interfacial S in the Cu(111)/SiO<sub>2</sub>(0001) coincidence interface (crystalline SiO<sub>2</sub>, α-quartz structure, O-terminated), A = 0.66 nm² per solute, coincidence lattice of 4:1 surface meshes, azimuthal rotation 0°, SiO<sub>2</sub> strained by 2.8% and 2.8% / PBEsol (remark: not checked against measurements; an idealized interface, with no sites tried inside the SiO2) / segregation energy at the most stable site, relative to a substitutional site in bulk Cu (negative = favorable segregation): -1.09 eV
Zn at the coincidence interface of Cu(111) with Ti-terminated TiN(111), one solute atom per 0.66 nm², matched at 4:3 surface cells, rotated by 30°, TiN strained by -2.4% and -2.4% / RPBE (remark: the same calculation in r2SCAN missed its lab check; an idealized interface, with no sites tried inside the TiN; the conductor would break within itself first) / Rice-Wang strengthening energy per solute atom (positive = strengthening, negative = embrittling), solute remaining on the TiN surface: -0.09 eV
0.25 ML O(fcc)/Ir(111)-(2×2), surface O atom (bonded to Ir, and to C and Ga of the adsorbate; 1.0 Å above the adsorbate-free surface's top heavy atom) beside reacted GaEt3 (split into C2H5Ga (on Ir and O), C2H5 (on O) and C2H5 (on Ir)), adsorbate coverage of 0.98 per nm² / r2SCAN+rVV10 (remark: other products may be lower) / r(O-Ir): 2.16 angstrom / surface–adsorbate O–C bond length: 1.43 angstrom / surface–adsorbate O–Ga bond length: 1.94 angstrom
α-Pt<sub>2</sub>Si / TASK (remark: not checked against measurements) / resistivity–mean free path product for transport along a, constant-λ approximation: 16.5 ×10⁻¹⁶ Ω m² / ρ₀λ product along c (constant mean free path approximation): 6.41 ×10⁻¹⁶ Ω m² / (ρ₀λ)_avg, average over transport directions, constant mean free path: 10.8 ×10⁻¹⁶ Ω m²
product complex of the gas-phase ligand exchange TiI4 + Al(N(CH3)2)3 → Ti(N(CH3)2)I3 + Al(N(CH3)2)2I, singlet state / ωB97M-V//ωB97X-D3(BJ) (remark: not checked against measurements) / enthalpy minus the summed enthalpies of the isolated reactants, all at 298 K: -171.2 kJ/mol
SiO<sub>2</sub>/4H-SiC (polar faces), Si atom (bonded to 1 H at 1.46 Å and 3 O at 1.61 to 1.66 Å; 4.6 Å into the amorphous SiO2 from the interface at the Si face (0001) of 4H-SiC) in a stack / PBEsol ΔSCF on HSE06 geometries (remark: atoms' shifts narrowly missed their lab check; one small model of the interface; the frozen core made Si's shifts 12% too large in test molecules; includes this model's interface dipole) / Si 2p BE shift (reference: mean peak position inside the 4H-SiC): 1.69 eV / initial-state Si 2p CLS relative to the 4H-SiC interior mean: 0.18 eV / final-state part of the Si 2p CLS (vs. 4H-SiC interior mean): 1.51 eV
gas-phase dissociation RhI4⁺ (rearranged) → RhI3⁺ (rearranged) + I / ωB97M-V//ωB97X-D3(BJ) (remark: not checked against measurements; unsure, as CCSD(T) disagrees; a ground state's spin is unsure) / E<sub>diss</sub> at 0 K: 1.61 eV
wurtzite CoO(0001) with 5.7 bridging OH per nm² (a model of cobalt's native oxide), reaction O-H* + Ru(tmm)(CO)3 → O-Ru(CO)3(tmm·H)* (Ru(tmm)(CO)3 = tricarbonyl(trimethylenemethane)ruthenium) at a full inhibitor layer of acetylacetone (enol) (bound by Hacac + OH* → C5H7O2* + H2O; 2.8 per nm²), 1.40 nm² cell, gas at 10 Pa / transition-state theory on optB88-vdW//r2SCAN+rVV10 (remark: not checked against measurements; from a constrained structure, not a true saddle; other bonds change too; this method nearly closes the oxide's gap; with estimated vibrations) / log10(net TOF / s⁻¹) at 150 °C, without competing reactions: -23.1 / log10(net TOF / s⁻¹) at 250 °C, without competing reactions: -18.8 / log10(net TOF / s⁻¹) at 350 °C, without competing reactions: -15.9
gaseous CrO2F2, name: difluorodioxochromium / ωB97X-D3(BJ) / net Hirshfeld charge on the Cr atom: 0.89 e / partial charge per O atom (Hirshfeld): -0.23 e / partial charge per F atom (Hirshfeld): -0.22 e
surface reaction CH<sub>3</sub>C(O)CHC(CH<sub>2</sub>)O(ads) → CH<sub>3</sub>C(O)CHCCH<sub>2</sub>(ads) + O(ads) on ScSi(010) with mixed Sc/Si termination (c < a < b) / rev-vdW-DF2 (remark: not checked against measurements; the program warned about an electronic state) / reaction energy E<sub>rxn</sub>, non-interacting separate adsorbates: -0.09 eV
pristine Ru(0001), inhibitor layer of thiophene (bound by thiophene → C4H4S*), slab cell with a surface area of 1.57 nm² / r2SCAN+rVV10 (remark: this method missed its lab check on layers' densities and losses) / mean reaction energy of the molecules added between 0 and 0.6 per nm²: -4.26 eV / mean reaction energy of the molecules added between 0.6 and 1.3 per nm²: -4.05 eV / mean reaction energy of the molecules added between 1.3 and 1.9 per nm²: -3.98 eV
β-phase Si<sub>3</sub>N<sub>4</sub> (0001) surface functionalized with NH<sub>2</sub> at 6.0 groups/nm² and NH at 6.0 groups/nm², etch step (*N)2(*NH)SiH + H2O(g) → (*N)2SiH(OH)···*NH2 (H2O adding across the Si-N back bond (to *NH)), 1.50 nm² slab model / r2SCAN+rVV10 (remark: not checked against measurements) / energy of adsorption before reaction (negative = favourable): -0.45 eV / relative energy of the product (separated reactants = 0): 0.44 eV